We ran GGA-PBE on O5Ta2 [#8] (-0.8% uniaxial strain along [001]) and found that its longest distance from Ta to its first shell of neighbours is 2.280 Å and its mean transverse strain is 0.181 %. When BInN4Sc2 [#8] (-1.5% biaxial strain in the (010) plane) is calculated with r2SCANh, the theoretical band gap is 1.85 eV. When InSbSe3 [#160] (-0.75% biaxial strain in the (0001) plane) is calculated with r2SCAN+D3(BJ), the hole mass (harmonic mean over directions) is 0.509 m_e, the energy relative to the unstrained cell is 0.983 meV/atom and the mean in-plane stress, positive in tension is -0.806 GPa. We ran GGA-PBEsol on CdMg2O4Zn [#123] (at 3 GPa) and found that its lattice constant a is 4.376 Å, its lattice constant c is 4.376 Å, its density is 5.755 g/cm³, its mean distance to the nearest neighbour is 2.188 Å, its shortest distance from Mg to its first shell of neighbours is 2.188 Å and its longest distance from Mg to its first shell of neighbours is 2.188 Å. We ran EAM (force field) on AgCo4Cu3 [#139] and found that its bulk modulus is 130 GPa. We ran MACE-MPA-0 (machine-learned potential) on C4NbTa2W [#187] and found that its volume is 11.2 Å³ per atom. When rock-salt SrSe [Fm-3m] is calculated with PET-MAD-S 1.6+D3(BJ) (machine-learned potential), the shear modulus (Hill average) is 31.59 GPa, the Young's modulus (Hill average) is 77.11 GPa, the elastic constant C11 is 109.4 GPa, the elastic constant C12 is 14.26 GPa, the elastic constant C44 is 23.89 GPa and the Poisson's ratio (Hill average) is 0.220. We ran GGA-PBEsol on cubic Br3CsSn [#221] and found that its Poisson's ratio (Hill average) is 0.318, its longitudinal speed of sound in a polycrystal is 2.888 km/s, its transverse speed of sound in a polycrystal is 1.493 km/s and its elastic Debye temperature is 147.2 K. When ordered Si0.5Ge2.5N4 [#6] (+0.75% biaxial strain in the (001) plane) is calculated with r²SCAN, the volume is 12.1 Å³ per atom. When ordered Hf0.75Zr0.25N [#65] is calculated with PET-OMat-S (machine-learned potential), the lowest optical phonon at the zone centre (negative if imaginary) is 110.5 cm⁻¹. We ran LAK on ordered Sn0.5Si0.5O2 [#3] (+2.4% biaxial strain in the (100) plane) and found that its theoretical smallest direct gap is 2.877 eV. When Cd2SeTe [P3m1] is calculated with r²SCAN, the energy relative to the P-3m1 structure is -134.2 meV/atom.